{"compound": "SrHfSb2Te2", "space_group": "No. 99", "system": "(100)-plane biaxial strain: -2.25%", "method": "DFT (PBEsol)", "remark": "doubtful", "energy difference ΔE with respect to the unstrained lattice [meV per atom]": 6.525}
{"compound": "Ga3Al4PAs6", "space_group": "No. 8", "system": "(100)-plane biaxial strain: +1%", "method": "GFN1-xTB (tight binding)", "energy difference ΔE with respect to the unstrained lattice [meV per atom]": 1.725, "average in-plane stress (tensile positive) [GPa]": 1.213}
{"compound": "Y2GeSiO7", "space_group": "No. 8", "system": "uniaxial strain ε = -0.75% along [001]", "method": "DFT (PBE)", "energy difference ΔE with respect to the unstrained lattice [meV per atom]": 0.307, "σ_uniaxial (tensile > 0) [GPa]": -0.806}
{"compound": "WMoIrAg", "space_group": "Pmm2", "system": "+0.8% uniaxial strain along [100]", "method": "PET-OMat-S (machine-learned potential)", "energy difference ΔE with respect to the unstrained lattice [meV per atom]": 1.154, "σ_uniaxial (tensile > 0) [GPa]": 2.857}
{"compound": "barium strontium titanium oxide (Ba2SrTi3O9)", "space_group": "No. 99", "system": "(001)-plane biaxial strain: +1.6%", "method": "DFT-LDA", "energy difference ΔE with respect to the unstrained lattice [meV per atom]": 6.497, "average in-plane stress (tensile positive) [GPa]": 5.644}
{"compound": "ordered Ta0.5Nb0.5P", "space_group": "No. 44", "system": "uniaxial strain ε = +1% along [010]", "method": "r2SCAN meta-GGA", "energy difference ΔE with respect to the unstrained lattice [meV per atom]": 1.341, "σ_uniaxial (tensile > 0) [GPa]": 2.729}
{"compound": "ordered CdSe0.75Te0.25", "space_group": "No. 156", "system": "(0001)-plane biaxial strain: -1.2%", "method": "DFT (PBE)", "energy difference ΔE with respect to the unstrained lattice [meV per atom]": 2.449, "average in-plane stress (tensile positive) [GPa]": -0.895}
{"compound": "ZrRuN2", "space_group": "R-3m", "system": "+2.4% shear strain between [0001] and [1-100]", "method": "r2SCAN meta-GGA", "energy difference ΔE with respect to the unstrained lattice [meV per atom]": 3.988, "shear component of the stress tensor [GPa]": 5.008}
{"compound": "GeSn5", "space_group": "No. 156", "system": "under uniaxial strain of -4.5% in the [0001] direction, other dimensions fixed", "method": "GFN1-xTB (tight binding)", "energy difference ΔE with respect to the unstrained lattice [meV per atom]": 17.09, "σ_uniaxial (tensile > 0) [GPa]": -3.874}
{"compound": "yttrium scandium indium nitride (YSc3InN5)", "space_group": "No. 160", "system": "+3.6% biaxial (0001) strain at constant perpendicular cell length", "method": "DFT (PBEsol)", "energy difference ΔE with respect to the unstrained lattice [meV per atom]": 43.55, "average in-plane stress (tensile positive) [GPa]": 15.07}
{"compound": "BaPbTiSnO6", "space_group": "No. 131", "system": "uniaxial strain ε = -2.4% along [001]", "method": "CHGNet 0.3.0 (machine-learned potential)", "energy difference ΔE with respect to the unstrained lattice [meV per atom]": 4.235, "σ_uniaxial (tensile > 0) [GPa]": -4.398}
{"compound": "rutile MgF2", "system": "(001)-plane biaxial strain: +1%", "method": "SevenNet-0 (machine-learned potential)", "energy difference ΔE with respect to the unstrained lattice [meV per atom]": 1.130, "average in-plane stress (tensile positive) [GPa]": 1.578}